DFT results

[transition-state theory on r2SCAN+rVV10] amorphous CaMgSi2O6 network, reaction Ca-O + H2 → Ca-H + H-O of one molecule with one Ca-O bond, one representative 2.33 Å Ca–O bond, attacked Ca bonded to 8 O, leaving O bonded to 1 Si, 1 Mg and 2 Ca at 84°, 91° and 140° to the bond (remark: not checked against measurements; a learned potential made the glass; other bonds change too; the search is unsure in glasses with a metal; rough, as the saddle's unstable mode wasn't resolved; no tunnelling or back reaction): log10 per-bond rate (s⁻¹, equilibrated with 1 bar of gas, 400 °C) = -9.8, log10 per-bond rate (s⁻¹, equilibrated with 1 bar of gas, 900 °C) = -3.0
[transition-state theory on r2SCAN+rVV10] amorphous Y2Si2O7 network, reaction Si-O + HF → Si-F + H-O of one molecule with one Si-O bond, attack at the Si of one SiO4 unit, 1.64 Å bond taken as typical, leaving O shared by 2 Si with a bridging angle of 134° (remark: not checked against measurements; a learned potential made the glass; other bonds change too; the search is unsure in glasses with a metal; rough, as the saddle's unstable mode wasn't resolved; leaves out any barrier to the bond's final parting; no tunnelling or back reaction): log10 per-bond rate (s⁻¹, equilibrated with 1 bar of gas, 400 °C) = -2.8, log10 per-bond rate (s⁻¹, equilibrated with 1 bar of gas, 900 °C) = 0.7